DFT results

crystal, symmetry, case, theory, remark, result
cubic Ag (metallic silver), Fm-3m, Ca substituting for Ag at the unstable stacking fault for 1/6[11-2] slip on (111), r2SCAN meta-GGA, -, Bader charge of Ca at the site nearest the fault plane 1.36 e; nearest-neighbour distance of Ca at the site closest to the fault plane 2.929 Å; Bader charge of Ca far from the fault 1.35 e; shortest bond length of Ca in the bulk-like region away from the fault 2.968 Å; relaxation volume Ω_rel in the bulk-like region distant from the fault 10.3 Å³
InN (indium mononitride), -, "In vacancy, -3 charge state, excluding phonon scattering by free carriers, isotropic average", PBEsol (partly with r2SCAN force constants) + T-matrix and Boltzmann transport, the same calculation in r2SCAN missed its lab check on dopants that give free carriers; the defect's scattering is probably a little low; the host's gap nearly or wholly closes in this functional; a lower structure may have been missed; this charge state may not be the stable one, n_defect for a 10% reduction in κL at 300 K 2.1e+18 cm^-3; n_defect for a 50% reduction in κL at 300 K 2.8e+19 cm^-3
dissociation of adsorbed SiBrI into adsorbed SiI and adsorbed Br on the Si-terminated (021) surface of C49-TiSi2 (indexed with a < c < b), -, -, rev-vdW-DF2, this method missed its lab check; the surface itself rearranges, forward activation barrier from the adsorbed reactant 0.23 eV
ZnO, P63mc, "wurtzite structure, in shear on (10-11) along [-12-10], other stresses relaxed", GGA-PBEsol, -, τ_true(γ = 21%) 7.06 GPa; τ_true(γ = 24.5%) 7.77 GPa; τ_true(γ = 26.9%) 7.94 GPa; τ_true(γ = 28%) 7.92 GPa; τ_true(γ = 28.9%) 7.84 GPa; τ_true(γ = 29.8%) 7.61 GPa
CHN4⁻ binding to [Cu(H2O)4]⁺ in water to give [Cu(CHN4)(H2O)2] with release of 2 H2O, -, "ligand, in any protonation state: tetrazolate", PBE0-D3(BJ)/SMD//B3LYP-D4 with 12 explicit outer waters, the same calculation in ωB97M-V/SMD missed its lab check; the method's mean absolute error on like measurements is 2.2 log units, log10 of the stability constant at 25 °C 5.5
single Cu adatom on monolayer h-BN, -, -, r2SCAN+rVV10, this method missed its lab check on barriers, adatom migration barrier for hopping in the most favourable direction 0.147 eV
reaction Ru(CO)(N2)(g) + e⁻ → Ru(N2)⁻(g) + CO(g), -, -, CCSD(T)//ωB97X-D3(BJ), not checked against measurements, "Eth (thermochemical, 0 K) 1.11 eV"
GaN (gallium mononitride), -, "Fe(Ga)-Vac(N) complex, charge +1, spin 5/2, about Cs symmetry, nucleus: Ga with 4 N at 1.94 to 1.95 Å, 3.19 Å from the atom with the most spin, mean of 2 alike", HSE06 hybrid DFT, the isotropic part lacks core polarization, smallest-magnitude principal value of the ⁶⁹Ga hyperfine tensor 6.52 MHz; intermediate-magnitude principal value of the ⁶⁹Ga hyperfine tensor 7.21 MHz; ⁶⁹Ga principal hyperfine coupling constant (largest in magnitude) 10.6 MHz